Simulation summary

* addition of H⁺ and Cl⁻ to neutral [Pt(OH)4(H2O)2] in water to form [PtCl(OH)3(H2O)2] with elimination of H2O: ωB97M-V/C-PCM//B3LYP-D4 with no outer waters and a literature proton hydration energy (remark: not checked against measurements, and ωB97M-V/SMD's mean absolute error on binding constants is 8.1 log units) decadic logarithm of Keq at 25 °C 9.9
* a-InZnO (In:Zn = 1:3), O atom (bonded to 1 In and 3 Zn; 2.75 Å from the defect) at an O vacancy holding two H (charge 0; as two H on metals; the missing O was bonded to 1 In and 3 Zn; nearest metals Zn at 1.9 Å, Zn at 2.1 Å, Zn at 2.2 Å, In at 2.3 Å and Zn at 3.0 Å): LAK on r2SCAN geometries (remark: such values missed their lab check; a learned potential made the glass) ¹⁷O quadrupolar coupling constant C_Q 2.70 MHz
* SiCO glass without hydrogen (carbon content 9 at.%, represented by Si42C10O64), reaction Si-C + NH3 → Si-NH2 + H-C of one molecule with one Si-C bond, at a representative 1.97 Å Si–C bond, with the attacked Si coordinated by 3 O and 1 C, and the leaving C by 4 Si at 100°, 110° and 111° to that bond: r2SCAN+rVV10 (remark: the glass is a bond-switching model; other bonds change too) ΔZPE of the pre-reaction complex (vs. free molecule + bare glass) 0.19 eV, zero-point contribution to the energy of reaction (referenced to the isolated molecule and pristine glass) 0.18 eV
* a-InGaZnO4 cooled at a rate of 3 × 10¹² K/s, O atom (bonded to 2 Ga and 1 Zn; 2.77 Å from the defect) at an O vacancy holding one H (charge +1; as H on metal; the missing O was bonded to 3 In and 1 Zn; nearest metals Zn at 2.0 Å, In at 2.0 Å, In at 2.7 Å, In at 3.1 Å and Ga at 3.3 Å): DFT (r2SCAN) (remark: such values missed their lab check; a learned potential made the glass) ¹⁷O quadrupolar coupling constant C_Q 2.75 MHz, quadrupolar asymmetry parameter ηQ 0.74
* amorphous InGaZnO_x (In/Ga/Zn molar ratio 2/2/1), Ga atom (bonded to 4 O; 3.04 Å from the defect) at interstitial H (charge -1; as H on metal; nearest metals Ga at 1.8 Å, In at 2.0 Å, In at 2.7 Å, In at 3.0 Å and Ga at 3.0 Å): LAK on r2SCAN geometries (remark: such values missed their lab check; a learned potential made the glass; usually not the lowest form at this charge; the sign means little, as η is near 1) ⁷¹Ga C_Q -13.9 MHz
* Sr + Pb system (two neutral atoms in free space), head-on approach along the lowest potential curve found, at the stated c.m. energy: scalar-relativistic Hartree-Fock (remark: not checked against measurements) r_min at 300 eV 0.992 angstrom, r_min at 1000 eV 0.735 angstrom, r_min at 3000 eV 0.532 angstrom
* Ca-V co-doped wurtzite AlN with 16.7% Ca and 8.33% V on the cation sites, σ = 0, Al36Ca8V4N48 SQS (one configuration), lowest path found for P reversal of 48 f.u., no constraint on the path: DFT (r2SCAN) (remark: not checked against measurements) polarization reversal barrier 71.5 meV per formula unit
* bulk Al2O3 [R-3c], etch reaction 1/2 Al2O3(s) + 3 Hacac(g) → Al(acac)3(g) + 1.5 H2O(g): r2SCAN+rVV10 overall reaction energy per atom removed -0.31 eV
* H atom loss from gaseous HNC to form CN, parent molecule: hydrogen isocyanide: PBE0-D3(BJ)//ωB97X-D3(BJ) (remark: not checked against measurements) D_0 4.84 eV
* Cl-for-Bi substitution in a freestanding monolayer of BiOCl: hybrid DFT (HSE06) (remark: one charge is never the lowest in HSE06 (negative U); such values missed their lab check) (+/2+) double donor level above the valence band 1.09 eV, (+/2+) double donor level below the conduction band 2.68 eV, (+2/+1) charge transition level relative to the vacuum level -7.09 eV, (0/+) donor level above the valence band 0.41 eV, (0/+) donor level below the conduction band 3.36 eV, (+1/0) charge transition level relative to the vacuum level -7.77 eV
* monoclinic (P21/c) Hf0.5Zr0.5O2 with Ca on 6.25% of the cation sites and compensating vacancies on 3.12% of the O sites, stress-free, one quasi-random Hf15Zr15Ca2O62 cell: hybrid DFT (HSE06) direction-averaged clamped-strain static permittivity 17.8, lowest principal low-frequency permittivity at constant strain, electronic plus ionic 15.3, ε2^S (static, ε1^S ≤ ε2^S ≤ ε3^S, principal values) 18.6, largest eigenvalue of the static dielectric tensor at fixed strain 19.5
* adsorbate-free Cu(111) surface, ordered monolayer of the alcohol C4H10O (R-OH → RO* + ½ H2, R = butyl), Γ = 4.55 molecules nm⁻², 1/cell: optB88-vdW on rev-vdW-DF2 geometries (remark: this kind of calculation missed its lab check; such changes were mostly too negative; noisy by about 0.05 eV) ΔWF upon coating -1.60 eV
* YPt2Si2 [P4/nmm], r2SCAN structure: LAK ρ₀λ product along a (constant mean free path approximation) 10.2 ×10⁻¹⁶ Ω m², ρλ along the c axis at constant λ 19.6 ×10⁻¹⁶ Ω m², ρλ product (constant mean free path, from the direction-averaged conductivity) 12.2 ×10⁻¹⁶ Ω m²
* δ-phase ZnCl2(100), reaction Zn* + 2 Cl* + PMe3(g) → Zn vacancy + ZnCl2(PMe3)(g) at a top Zn atom (originally bonded to 4 Cl), lateral cell area of 1.82 nm²: RPBE//r2SCAN+rVV10 (remark: not checked against measurements) overall reaction energy per atom removed 0.44 eV
* gas-phase dissociative electron attachment e⁻ + Hf(NMe2)(OH)3 → Hf(NMe2)(OH)2⁻ + OH: B2GP-PLYP-D3(BJ)//ωB97X-D3(BJ) (remark: not checked against measurements) thermochemical onset at 0 K 5.27 eV
* gaseous BH2(NMe2): PBE0-D3(BJ) magnitude of the dipole moment 1.97 D, highest occupied molecular orbital eigenvalue, ε_HOMO -7.44 eV, computed HOMO/LUMO gap, ΔEH-L 7.25 eV, zero-point vibrational energy 275.4 kJ mol⁻¹, S°(298 K) 289 J/(mol K), harmonic ν̃ of the most intense IR band 2648 cm-1